Calculated properties

[DFT-r2SCAN] Li2CuW2O8 (space group P-1), uniaxially strained by +3% along [100]: net magnetic moment = 0.08 μB per atom
[rVV10] ReAg2Cl6 (space group R-3) (remark: not the ground state): net magnetic moment = 0.33 μB per atom